{"formula": "Ni2AgSn4", "sg": "C2/m, No. 12", "xc": "DFT (r2SCAN)", "near-Fermi-level density of states (DOS, window half-width ≈ 0.4 eV) [states/eV per atom]": 0.349}
{"formula": "Cs2LiIrBr6", "sg": "P-3m1, No. 164", "xc": "DFT (PBEsol)", "static dielectric constant ε0": 8}
{"formula": "SrRhGa", "sg": "P4/nmm, No. 129", "xc": "PBEsol+DMFT", "max. long-lived d moment (PM state) [μB]": 0.016, "instantaneous d-shell moment (maximum over sites) [μB]": 1.114, "quasiparticle mass renormalization": 1.030}
{"formula": "Na2CdSTe", "sg": "P3m1, No. 156", "xc": "DFT (PBEsol)", "calculated maximum bandgap in the neighbourhood of the Fermi energy [eV]": 1.329, "calculated energy of the lowest unoccupied state relative to the highest occupied state [eV]": 1.329}
{"formula": "Ta5W4Al (110)", "sg": "P4/mmm, No. 123", "case": "9.2 Å thin film", "xc": "EAM (force field)", "surface energy γ [J/m^2]": 2.0}
{"formula": "TaSn2S3TeSe2", "sg": "Cm, No. 8", "xc": "DFT-LDA", "remark": "doubtful: the average over energy may be far from the value at the Fermi level itself, and can even change the other way", "near-Fermi-level density of states (DOS, window half-width ≈ 0.4 eV) [states/eV per atom]": 0.377}
{"formula": "CdCo2F6", "sg": "P-31m, No. 162", "case": "aluminum replacing cobalt, 1 in every 6 substituted", "xc": "r2SCAN+rVV10", "M_tot per cell [μB]": 14.07, "largest single-site spin moment (m_max) [μB]": 2.606}
{"formula": "Sc3VRu4 (110)", "sg": "P4/mmm, No. 123", "case": "8.8 Å thin film", "xc": "hybrid DFT (HSE06)", "near-Fermi-level density of states (DOS, window half-width ≈ 0.2 eV) [states/eV per atom]": 0.546}
{"formula": "Nb2Sn (001)", "sg": "I4/mmm, No. 139", "case": "4.5 Å thin film", "xc": "hybrid DFT (HSE06)", "near-Fermi-level density of states (DOS, window half-width ≈ 0.2 eV) [states/eV per atom]": 0.948}
{"formula": "Si7C5Ge2", "sg": "Imm2, No. 44", "case": "neutral missing silicon atom (site 3 of 4), relative to the pure elements, supercell of 28 atoms", "xc": "hybrid DFT (HSE06)", "remark": "doubtful: it includes the strain energy of another functional's geometry", "formation energy [eV]": 0.8}
{"formula": "Sc2Ni3Si (10-10)", "sg": "P63/mmc, No. 194", "case": "12.8 Å thin film", "xc": "r2SCAN+rVV10", "near-Fermi-level density of states (DOS, window half-width ≈ 0.2 eV) [states/eV per atom]": 0.691}
{"formula": "HfNbSe3Te", "sg": "Pm, No. 6", "xc": "DFT (PBEsol)", "remark": "doubtful: it includes the strain energy of another functional's geometry", "formation enthalpy [eV atom⁻¹]": -0.9}